| Formula | Symmetry | Case | Method | Remark | Result |
|---|---|---|---|---|---|
| Pt-for-W substitution in amorphous Ni55W45 | - | mean over sites | PBEsol on r²SCAN geometries | not checked against measurements; a learned potential made the glass; only 1 site gave a value; sites were chosen for an easy hop of the host's atom | binding energy to a neighboring W vacancy (positive = attractive) 0.12 eV; jump barrier into an adjacent tungsten vacancy 0.54 eV |
| CH2NH2(a) → CH2NH(a) + H(a) on the Pt(111) facet | - | - | RPBE//rev-vdW-DF2 | not checked against measurements | energy change of the surface reaction, each species adsorbed on its own 0.56 eV |
| amorphous Ga-Zn oxide (Ga:Zn = 1:1) | - | Ga atom (bonded to 4 O at 1.81 to 1.90 Å) (the 3rd highest in coupling of 3 such), defect-free, quenched sample 3 | LAK on r²SCAN geometries | such values missed their lab check; a learned potential made the glass | C_Q(⁷¹Ga) 15.2 MHz |
| zinc-blende GaAs | F-43m | interstitial Co, in its lowest form at each charge | hybrid DFT (HSE06) | - | formation enthalpy change ΔHf of the defect (q = +1, EF = E_VBM) at -1.5% hydrostatic volumetric strain 48 meV; formation enthalpy change ΔHf of the defect (q = +1, EF = E_VBM) at +1.5% hydrostatic volumetric strain -45 meV; formation energy at -2% (001) biaxial strain relative to the unstrained crystal, charge state +1, Fermi level at the valence band maximum 151 meV; formation energy at +2% (001) biaxial strain relative to the unstrained crystal, charge state +1, Fermi level at the valence band maximum 64 meV; change in defect formation energy at -1% strain under uniaxial stress along [110], charge state +1, Fermi level at the VBM 77 meV; change in defect formation energy at +1% strain under uniaxial stress along [110], charge state +1, Fermi level at the VBM 16 meV |
| β-Si3N4(0001) with 6.0 NH2 and 6.0 NH per nm² | - | band of the rock of NH2 bonded to Si (one mode per cell) at the reacting site after the step N-H* + SiMe3Cl → N-SiMe3* + HCl, 1.5 nm² cell | rev-vdW-DF2 | such values missed their lab check in r2SCAN+rVV10; the product may have lower forms | harmonic wavenumber 865 cm⁻¹ |
| adsorbed Sn monomer on Si(100)-(2×1) with one H at each end of every surface dimer | - | - | HSE06//r²SCAN+rVV10 | the same calculation in r2SCAN+rVV10 missed its lab check on barriers; assumes that the spin changes freely along the path | Ea for hopping along the fast-diffusion direction 1.592 eV |
| a bilayer of GaSe-type GaInS2 (S-In-Ga-S from the bottom) on SnSe2 with its upper layer shifted 5/6 of the cell's long diagonal from AbC CbbC stacking | - | sites lettered from the bottom, anions in capitals, strained to a common lattice, AbC AccA is at 1/3 | r²SCAN+rVV10 | not checked against measurements | energy relative to AbC AccA stacking 46.29 meV per unit cell; interlayer distance between facing atomic planes 3.520 angstrom; dipole potential step (upper vacuum relative to lower vacuum) 332.6 mV |
| a shorted capacitor of polar (Pca21) ZrO2 (001) between W(110) electrodes | - | 8 cation planes thick, bcc W strained to fit the film, abrupt single-domain model, polarization counted from cubic fluorite, with 1/2 O removed for each outermost cation at its top interface, polarized away from the top interface, at the interface that the polarization points away from | r²SCAN+rVV10 | not checked against measurements | interlayer spacing between the last cation layer of the film and the first electrode layer 2.73 angstrom; buckling of the first electrode layer 0.25 angstrom; Q_Bader/A of the electrode's nearer half -0.28 e/nm²; average Bader charge per O atom in the film's outermost O layer -1.27 e; maximum protrusion of film oxygen beyond the film's outermost cations 1.35 angstrom |